Simulation summary

Ge5SeSnTe5 (space group P1), gallium replacing germanium (site 4 of 5), 1 in 10 by GGA-PBEsol => ΔE_sub -0.2 eV
Hf4NbS10 (space group C2/m), chlorine replacing sulfur (site 3 of 5), 1 in 30 by r²SCAN+D3(BJ) (remark: doubtful: the cells may differ in a second way, such as a distortion that only some of them made, so their differences needn't come from the stated change) => ΔE_sub -0.4 eV
scheelite-type GeO4Zr, lithium replacing zirconium, 1 in 8 by MS1 (remark: doubtful: it includes the strain energy of another functional's geometry) => ΔE_sub 12.0 eV
In4BiTe2 (space group I41/amd), Cl substituting for Te, 1 in 8 by GGA-PBEsol => ΔE_sub -0.7 eV
delafossite AgInO2 (space group R-3m), Fe substituting for In, 1 in 7 by HSE06 (remark: doubtful: it includes the strain energy of another functional's geometry) => ΔE_sub 1.6 eV
GaInSb2 (space group C222), mercury replacing indium, 1 in 8 by r²SCAN => ΔE_sub 0.2 eV
Mg2Pd2Sc (space group P-3m1), silver replacing magnesium, 1 in 12 by GGA-PBEsol => ΔE_sub 0.5 eV
CdGeN2 (space group I-42d), gallium replacing cadmium, 1 in 10 by LDA (remark: doubtful: it includes the strain energy of another functional's geometry) => ΔE_sub -0.4 eV
FePt3 (space group P4/mmm), palladium replacing platinum (site 1 of 2), 1 in 24 by PET-OMat-S (machine-learned potential) => ΔE_sub 0.1 eV
MgGeSn2O6 (space group R3), Bi substituting for Sn (site 1 of 2), 1 in 8 by MACE-MPA-0 (machine-learned potential) => ΔE_sub 0.3 eV
Ag2BeS4Sn (space group I-42m), bismuth replacing tin, 1 in 4 by HSE06 (remark: doubtful: it includes the strain energy of another functional's geometry) => ΔE_sub 1.6 eV
W2TiSi2C5 (space group R3m), In substituting for Si (site 2 of 2), 1 in 8 by HSE06 => ΔE_sub 2.2 eV
GeMg2O4 (space group Fd-3m), silicon replacing oxygen, 1 in 32 by rVV10 (remark: doubtful: it includes the strain energy of another functional's geometry) => ΔE_sub 9.5 eV
MoSe8TiW2 (space group Pmm2), bismuth replacing selenium (next to 1 Mo and 2 W), 1 in 16 by r²SCAN+rVV10 => ΔE_sub 2.4 eV
K2O3Pb2 (space group I2_13), tin replacing lead, 1 in 8 by LDA (remark: doubtful: it includes the strain energy of another functional's geometry) => ΔE_sub -0.7 eV
As2IrLaRh (space group Cmme), silicon replacing arsenic (4-fold site), 1 in 12 by rev-vdW-DF2 (remark: doubtful: it includes the strain energy of another functional's geometry) => ΔE_sub -0.6 eV
PbSn3Te4 (space group Cmmm), antimony replacing tellurium (next to 2 Pb and 4 Sn), 1 in 16 by HSE06 => ΔE_sub 1.0 eV
BiFO2Pb (space group P2_1/m), indium replacing lead, 1 in 6 by r²SCAN (remark: doubtful: it includes the strain energy of another functional's geometry) => ΔE_sub 0.5 eV
HfK2O6Ta (space group Fm-3m), cesium replacing potassium, 1 in 8 by GGA-PBEsol => ΔE_sub 1.0 eV
CuFSSr (space group P4/nmm), bromine replacing fluorine, 1 in 8 by r²SCAN => ΔE_sub 4.9 eV
Ti3Ta4VC4 (space group P3m1), Hf substituting for Ti (site 1 of 3), 1 in 12 by r²SCAN+SOC (remark: doubtful: it includes the strain energy of another functional's geometry) => ΔE_sub 0.1 eV
Pd2Si (space group P31m), manganese replacing palladium (11-fold site), 1 in 18 by r²SCAN => ΔE_sub 0.5 eV
Ca4Hf4O11 (space group Pm), La substituting for Hf (6-fold site), 1 in 8 by SevenNet-0 (machine-learned potential) => ΔE_sub -0.1 eV
phi-AgIn2 (space group I4/mcm), Ca substituting for In, 1 in 16 by r²SCAN+SOC => ΔE_sub -1.3 eV
spinel ZnGa2O4 (space group Fd-3m), Na substituting for Zn, 1 in 8 by BEEF-vdW => ΔE_sub 1.9 eV
CdMg3Se4 (space group P-43m), phosphorus replacing selenium, 1 in 16 by r²SCAN => ΔE_sub 3.2 eV
As3BiLa6Te2 (space group P-1), potassium replacing lanthanum (next to 3 As, 2 Bi and 1 Te), 1 in 18 by PET-OMat-S (machine-learned potential) => ΔE_sub 2.2 eV
Ni6SnSe2 (space group Cm), Bi substituting for Sn, 1 in 4 by SOGGA (remark: doubtful: it includes the strain energy of another functional's geometry) => ΔE_sub 1.6 eV
BiNbO4 (space group P-1), molybdenum replacing niobium (site 2 of 2), 1 in 4 by HSE06 (remark: doubtful: it includes the strain energy of another functional's geometry) => ΔE_sub 4.0 eV
Ba2LaO6Ta (space group R-3), gold replacing tantalum, 1 in 4 by rSCAN (remark: doubtful: it includes the strain energy of another functional's geometry) => ΔE_sub 11.2 eV
CoSn2Zr6 (space group P-62m), hafnium replacing zirconium (13-fold site), 1 in 18 by MACE-MPA-0 (machine-learned potential) => ΔE_sub 0.3 eV
Al2GaP3 (space group P3m1), boron replacing gallium (site 2 of 2), 1 in 8 by r²SCAN+D3(BJ) => ΔE_sub 1.6 eV